## Cd5STe4 in R3m, (11-20) surface, 4.5 Å film
PET-OMAD-S (machine-learned potential) results
E_surf: 0.21 J/m^2

## CdHg2Te3 in Imm2, (010) surface, 6.9 Å film
DFT-PBEsol results
remark: doubtful: the reference from which the result counts may be unsound
E_surf: 0.20 J/m^2

## As2 Ga1 In2 P1 (11-20) in P3m1, 4.2 Å thin film
DFT-PBEsol results
remark: doubtful: it includes the strain energy of another functional's geometry
E_surf: 0.49 J/m^2

## Ag1 Cu1 In4 (100) in I422, 6.9 Å thin film
DFT-r2SCAN results
remark: doubtful: it includes the strain energy of another functional's geometry
E_surf: 0.55 J/m^2

## KYS2 in R-3m, (11-20) surface, 6.1 Å film
DFT-PBE results
E_surf: 0.74 J/m^2

## delafossite PdCoO2 (10-10) in R-3m, 5.8 Å thin film
DFT-r2SCAN results
E_surf: 2.39 J/m^2

## LiAg3Cl4 in C2/m, (100) surface, 12.8 Å film
DFT-PBE results
E_surf: 0.21 J/m^2

## ordered Ta0.5Nb0.5P (010) in Imm2, 8.4 Å thin film
PET-OMAD-S (machine-learned potential) results
E_surf: 2.90 J/m^2

## Al2 Cu1 Ru1 (110) in P4/mmm, 4.3 Å thin film
DFT-PBE results
remark: doubtful: it includes the strain energy of another functional's geometry
E_surf: 1.63 J/m^2

## Ni3 Sn2 (001) in Pnma, 8.2 Å thin film
PW91 results
remark: doubtful: it includes the strain energy of another functional's geometry
E_surf: 1.30 J/m^2

## WMoSi4 in C2/m, (100) surface, 11.7 Å film
optB88-vdW results
remark: doubtful: it includes the strain energy of another functional's geometry
E_surf: 2.41 J/m^2

## YAl2N3 in P21/m, (100) surface, 11.1 Å film
r2SCAN+SOC results
remark: doubtful: it includes the strain energy of another functional's geometry
E_surf: 2.89 J/m^2

## Fe1 Mn3 Te4 (10-10) in P-3m1, 10.6 Å thin film
DFT-PBEsol results
E_surf: 0.67 J/m^2

## C1 Si3 (11-20) in R3m, 8.2 Å thin film
PET-OMat-S (machine-learned potential) results
E_surf: 0.85 J/m^2

## KHgSb in P63/mmc, (11-20) surface, 7.2 Å film
DFT-PBEsol results
E_surf: 0.38 J/m^2

## Au1 Cu1 In1 Sb1 (11-20) in P3m1, 4.3 Å thin film
DFT-PBE results
E_surf: 0.60 J/m^2